Task: estimate the rMS-RPBEl result for BaAg$_{2}$SiSe$_{2}$Te$_{2}$(110) surface in Fmm2 (10.9 Å slab).
Answer: valence band maximum below the vacuum level 4.9 eV

Task: estimate the HISS+SOC result for BaScCuTe$_{3}$(001) surface in P2$_{1}$/m (9.2 Å slab).
Answer: valence band maximum below the vacuum level 5.3 eV

Task: estimate the TASK result for LiSrP(11$\bar{2}$0) surface in P$\bar{6}$m2 (10.6 Å slab).
Answer: valence band maximum below the vacuum level 2.7 eV

Q: What does r2SCAN give for BaV$_{2}$O$_{6}$(010) surface in C2/m (7.5 Å slab)?
A: The valence band maximum below the vacuum level is 7.0 eV.

Task: estimate the r2SCAN result for a slab cut parallel to the (001) plane of HfSnO$_{4}$ (thickness ≈ 10 Å, indices referred to the ordered cell).
Answer: valence band maximum below the vacuum level 7.1 eV

Task: estimate the N12-SX result for a 2D form of Al$_{2}$Se$_{5}$ in C2/m (4-layer).
Answer: valence band maximum below the vacuum level 5.8 eV

Task: estimate the HSE06 result for RbGeO$_{6}$I(11$\bar{2}$0) surface in P312 (7.6 Å slab).
Answer: valence band maximum below the vacuum level 7.4 eV

Task: estimate the r2SCAN result for AgSnInSe$_{3}$(110) surface in Cmcm (11.3 Å slab).
Answer: valence band maximum below the vacuum level 5.6 eV

Q: What does r2SCAN give for LuScO$_{3}$(11$\bar{2}$0) surface in P6$_{3}$/mmc (7.0 Å slab)?
A: The valence band maximum below the vacuum level is 5.0 eV.

Q: What does r2SCAN give for RbCrVCl$_{6}$(11$\bar{2}$0) surface in P312 (6.2 Å slab)?
A: The valence band maximum below the vacuum level is 5.6 eV.

Q: What does HSE06 give for BaMnP$_{2}$Se$_{8}$(10$\bar{1}$0) surface in P$\bar{3}$ (10.5 Å slab)?
A: The valence band maximum below the vacuum level is 6.2 eV.

Q: What does HSE06 give for a 2D form of Cu$_{2}$CrS$_{4}$ in P$\bar{4}$2m (layer number N = 1) (remark: doubtful: the run may have ended in a false, metastable or unconverged electronic or spin state)?
A: The valence band maximum below the vacuum level is 6.0 eV.

Q: What does PBEsol+D3(BJ) give for In$_{5}$S$_{7}$(110) surface in C2/m (7.2 Å slab)?
A: The valence band maximum below the vacuum level is 5.1 eV.

Task: estimate the r2SCAN+D3(BJ) result for the (100) surface of Na2UO4 in Pbam (14.2 Å film).
Answer: valence band maximum below the vacuum level 6.0 eV

Q: What does HSE06 give for Cd$_{3}$O$_{2}$Cl$_{2}$(010) surface in P2$_{1}$/c (10.1 Å slab)?
A: The valence band maximum below the vacuum level is 7.1 eV.

Q: What does PBEsol give for Ba$_{2}$Cu$_{2}$Cd$_{2}$S$_{5}$(100) surface in C2/m (19.9 Å slab)?
A: The valence band maximum below the vacuum level is 3.8 eV.

Q: What does mTASK give for CaAs$_{2}$(010) surface in Pnma (7.6 Å slab)?
A: The valence band maximum below the vacuum level is 3.8 eV.

Q: What does PBEsol give for the (010) surface of CdZnSSe in Pm (18.1 Å film)?
A: The valence band maximum below the vacuum level is 5.7 eV.

Q: What does HSE06 give for CaZnOS(11$\bar{2}$0) surface in P6$_{3}$mc (9.3 Å slab)?
A: The valence band maximum below the vacuum level is 5.9 eV.

Q: What does SCAN+rVV10 give for the (100) surface of FrNa2AsS4 in I-42m (10.8 Å film)?
A: The valence band maximum below the vacuum level is 5.7 eV.

Task: estimate the PBEsol+D3 result for a 2D form of LiCN$_{4}$H$_{2}$O in P$\bar{1}$ (layer number N = 1).
Answer: valence band maximum below the vacuum level 5.6 eV

Task: estimate the HISS result for ScCuSSe(100) surface in C2/m (18.6 Å slab).
Answer: valence band maximum below the vacuum level 5.6 eV

Q: What does r2SCAN give for CuHgO$_{2}$(010) surface in C2/m (9.0 Å slab)?
A: The valence band maximum below the vacuum level is 4.8 eV.

Task: estimate the HISS result for La$_{2}$Pd$_{2}$O$_{5}$(110) surface in P4$_{2}$/m (9.4 Å slab).
Answer: valence band maximum below the vacuum level 4.6 eV